- clean W(110) surface, MoCl5 adsorbed on a full inhibitor layer of 1-hexyne (bound by BuCCH → C6H9* + ½ H2; 5.4 per nm²), 1.48 nm² cell, gas at 10 Pa: transition-state theory on rev-vdW-DF2//r2SCAN+rVV10 (remark: not checked against measurements; the adsorbed precursor is ionized, so this holds only at about one per cell; with estimated vibrations) log₁₀ of the equilibrium fractional surface coverage of the undissociated molecule at 400 °C, reactions excluded -6.7
- methylated amorphous SiO₂ as a model for SiOCH, with 2.8 Si–CH₃ nm⁻² and 1.4 OH nm⁻², (1-ethyl-1,4-cyclohexadiene)(ethylbenzene)ruthenium adsorbed on a full inhibitor layer of bis(dimethylamino)dimethylsilane (bound by SiMe2(NMe2)2 + H* → SiC4H12N* + C2H7N; 0.7 per nm²), 1.45 nm² cell, gas at 10 Pa: transition-state theory on optB88-vdW//r2SCAN+rVV10 (remark: not checked against measurements; one patch of a glass that a learned potential made; the slab may have a lower form; with estimated vibrations) log₁₀ of the equilibrium fractional surface coverage of the undissociated molecule at 250 °C, reactions excluded -6.7
- clean Co(0001) surface, MoO2Cl2 adsorbed on a full inhibitor layer of 3-hexyne (bound by hexyne → C6H9* + ½ H2; 3.4 per nm²), 1.47 nm² cell, gas at 10 Pa: transition-state theory on rev-vdW-DF2//r2SCAN+rVV10 (remark: not checked against measurements; with estimated vibrations) log₁₀ of the equilibrium fractional surface coverage of the undissociated molecule at 400 °C, reactions excluded -11.2
- amorphous WO₃, OH coverage 4.1 nm⁻² (native WOx model), MoOCl4 adsorbed, 1.46 nm² cell, gas at 10 Pa: transition-state theory on HSE06-D3(BJ)//r2SCAN+rVV10 (remark: not checked against measurements; one patch of a glass that a learned potential made) log₁₀ of the equilibrium fractional surface coverage of the undissociated molecule at 250 °C, reactions excluded -3.1